{"formula": "monoclinic MoCrCa2O6", "sg": "P21/c, no. 14", "xc": "r2SCAN+U", "quadrupole coupling size (Cr) [MHz]": 5.61, "highest NQR line (Cr) [MHz]": 2.81, "field gradient Vzz (Mo) [×10²¹ V/m²]": 7.84, "field gradient's asymmetry (Mo)": 0.23, "quadrupole coupling size (Mo) [MHz]": 4.17, "highest NQR line (Mo) [MHz]": 1.24}
{"formula": "monoclinic CaGeSe2", "sg": "P21/m, no. 11", "xc": "r2SCAN+rVV10 shifted to the HSE06 gap", "direct absorption at 589 nm [per μm]": 16}
{"formula": "orthorhombic tricalcium diantimonide", "sg": "Pnma, no. 62", "xc": "r2SCAN+rVV10 and r2SCAN", "electron polaron mass [m_e]": 1.9, "hole polaron mass [m_e]": 2.7}
{"formula": "tetragonal Ir5Rh2Mn", "sg": "I4/mmm, no. 139", "xc": "r2SCAN+SOC", "orbital moments (spins along c, Rh) [μB]": -0.007, "orbital moments (spins along a, Rh) [μB]": -0.002}
{"formula": "melt-quenched amorphous O66.67Ti33.33", "case": "nickel atom occupying a titanium site, avg. over sites", "xc": "HSE", "remark": "this method failed its lab check; a learned potential made the glass; the carrier often lies away from the defect", "transition level above valence band (-2/-3) [eV]": 3.63, "transition level below conduction band (-2/-3) [eV]": 0.61}
{"formula": "KNaGdNbO5", "sg": "P4/nmm", "xc": "r2SCAN+SOC", "magnetic anisotropy constant [MJ/m³]": -0.13, "magnetic anisotropy energy [meV per magnetic atom]": -0.11}
{"formula": "AuGa2 on 4H-SiC(0001)", "xc": "r²SCAN", "interface energy [J/m²]": 1.45}
{"formula": "C9H21AuBr5P", "sg": "Cc", "case": "197Au Mössbauer spectrum", "xc": "r2SCAN+rVV10", "quadrupole splitting (Au) [mm/s]": 1.73, "field gradient Vzz (Au) [×10²¹ V/m²]": 16.3, "field gradient's asymmetry (Au)": 0.12}
{"formula": "orthorhombic NiCoLa", "sg": "Imma, no. 74", "xc": "r2SCAN+SOC", "orbital moments (spins along [0 −0.91 1], La) [μB]": -0.004, "orbital moments (spins along [0 −0.91 1], Co) [μB]": 0.072, "orbital moments (spins along [0 −0.91 1], Ni) [μB]": 0.008, "orbital moments (spins along [0 1 0.45], La) [μB]": -0.001, "orbital moments (spins along [0 1 0.45], Co) [μB]": 0.068, "orbital moments (spins along [0 1 0.45], Ni) [μB]": 0.014}
{"formula": "Ba2ZrTiO6", "sg": "Fm-3m", "case": "La on Ba's site, in the growth that favours it most", "xc": "r2SCAN with HSE06 band edges", "remark": "further charges may be stable", "formation energy with Fermi level in mid gap [eV]": -1.06}
{"formula": "rhombohedral SnIr3Sr2", "sg": "R-3m, no. 166", "case": "Mössbauer signal from 193Ir nuclei", "xc": "r²SCAN", "quadrupole splitting (Ir) [mm/s]": -2.80, "field gradient Vzz (Ir) [×10²¹ V/m²]": -18.1, "field gradient's asymmetry (Ir)": 0.05}
{"formula": "CaTaNb2O8", "sg": "Cmmm", "xc": "r²SCAN", "highest NQR line (Ta) [MHz]": 155}
{"formula": "Rb3HgCl5", "sg": "I4/mcm", "xc": "r2SCAN+rVV10", "field gradient Vzz (Hg) [×10²¹ V/m²]": -6.64, "field gradient's asymmetry (Hg)": 0.00, "quadrupole coupling size (Hg) [MHz]": 62.1, "highest NQR line (Hg) [MHz]": 31.0}
{"formula": "double perovskite YBa2SbO6", "case": "tungsten atom occupying an antimony lattice site, at the defect's most favorable μ limit", "xc": "r2SCAN with HSE06 band edges", "remark": "further charges may be stable", "formation energy with Fermi level in mid gap [eV]": -0.46}
{"formula": "hexagonal molybdenum sulfoselenide", "sg": "P-6m2, no. 187", "xc": "r2SCAN+SOC", "remark": "The undoped crystal's own electrons and holes change the coefficient by 10 μV/K or more up to 10¹⁸ per cm³ at 600 K and up to 10¹⁹ at 900 K, and the second set's often at heavier doping and lower temperature too. Those values hang on the gap, and on giving electrons and holes the same relaxation time. r2SCAN usually makes a gap too narrow. HSE06 gives these bands a gap of 0.97 eV", "undoped conductivity over relaxation time (a, 300 K) [×10¹⁸ per Ω m s]": 1.5e-05, "undoped conductivity over relaxation time (c, 300 K) [×10¹⁸ per Ω m s]": 3.9e-06, "undoped conductivity over relaxation time (c, 600 K) [×10¹⁸ per Ω m s]": 0.0041}
{"formula": "orthorhombic magnesium chromate(VI)", "sg": "Cmcm, no. 63", "case": "vacant oxygen site, 8f site at (0, 0.25, 0.04), in equilibrium with the host's decomposition products", "xc": "r2SCAN with HSE06 band edges", "remark": "further charges may be stable", "formation energy with Fermi level at valence band top (charge 0) [eV]": 2.56}
{"formula": "orthorhombic RuCoCr2", "sg": "Pmmm, no. 47", "xc": "r2SCAN+SOC", "orbital moments (spins along c, Ru) [μB]": 0.046, "orbital moments (spins along a, Ru) [μB]": 0.049}
{"formula": "CrON", "sg": "C2/m", "xc": "r²SCAN", "electron density of states mass [m_e]": 4.0, "effective density of conduction states at 300 K [per cm³]": 2e+20, "distance to the next conduction band of its spin [eV]": 0.23, "hole mass [m_e]": 0.66, "hole density of states mass [m_e]": 1.7, "effective density of valence states at 300 K [per cm³]": 5.7e+19}
{"formula": "orthorhombic LiNa3P2O7", "sg": "C2221, no. 20", "case": "p-type carriers", "xc": "HSE06+SOC", "remark": "The holes are so heavy that they may hop rather than move in bands, which the calculation assumes", "highest power factor over relaxation time (300 K) [×10¹⁰ W/(m K² s)]": 6.9}
{"formula": "monoclinic NpHo2Rb2Se6", "sg": "C2/m, no. 12", "xc": "r2SCAN+rVV10", "remark": "4f levels left out", "formation energy with spin-orbit coupling [eV/atom]": -1.914}
{"formula": "Ni2W(CN)8", "sg": "I4/mcm", "xc": "r2SCAN+SOC", "remark": "The undoped crystal's own electrons and holes change the coefficient by 10 μV/K or more up to 10¹⁸ per cm³ at 900 K, and the second set's often at heavier doping and lower temperature too. Those values hang on the gap, and on giving electrons and holes the same relaxation time. r2SCAN usually makes a gap too narrow", "undoped Seebeck coefficient (a, 900 K) [μV/K]": 151}
{"formula": "In0.5Ga0.5P0.125Sb0.875/CdS0.6875Se0.3125 heterojunction (substrate: InAs(110))", "xc": "HSE06+SOC", "remark": "the hole barrier from the first layer into the second missed its lab check", "calculated first layer's gap [eV]": 0.361}
{"formula": "monoclinic In5Au2Mg4", "sg": "P2/m, no. 10", "case": "Mössbauer signal from 197Au nuclei", "xc": "r²SCAN", "quadrupole splitting (Au) [mm/s]": 1.84, "field gradient Vzz (Au) [×10²¹ V/m²]": 16.6, "field gradient's asymmetry (Au)": 0.53}
{"formula": "Mn2RuRh9", "sg": "P4/mmm", "xc": "r2SCAN+SOC", "magnetic anisotropy constant [MJ/m³]": -0.65, "magnetic anisotropy energy [meV per magnetic atom]": -0.33}